Formula  Space group  System  Theory  Remark  Result
MgZnIn₄O₈ (magnesium zinc indium oxide)  R3m  -  DFT-r2SCAN  without LO-TO splitting  highest optical phonon frequency at Γ 658 1/cm
Hf2C  P-31m  -  DFT-PBEsol  -  lowest optical phonon frequency at Γ (imaginary shown as negative) 64.49 1/cm
Al₇As₂Sb₅  R3m  +1% axial strain in the [112̄0] direction  SCAN  -  calculated bandgap 0.62 eV
CdAlSbTe  R3m  -  DFT-r2SCAN  -  calculated smallest direct gap 1.442 eV
PdFeOTe  P4/nmm  -1.5% axial strain in the [110] direction  PBEsol+DMFT  -  max. long-lived d moment (PM state) 3.078 μ_B; max. instantaneous d moment 3.227 μ_B
beta-BaHfP₂O₈  -  +1.5% biaxial strain parallel to (0001), zero out-of-plane strain  DFT-r2SCAN  -  nearest-neighbor distance averaged over all atoms 1.698 Å; distance from phosphorus to the closest atom in its first coordination shell 1.505 Å; longest P bond length in the first coordination shell 1.550 Å
Cd2PbS2Te  I-4m2  -  DFT-r2SCAN  doubtful  reciprocal of the direction-averaged inverse hole effective mass 1.133 m_e
LaTi₂GaC (lanthanum titanium gallium carbide)  P4/mmm  -  DFT-PBEsol  -  lowest optical phonon frequency at Γ (imaginary shown as negative) -127.2 1/cm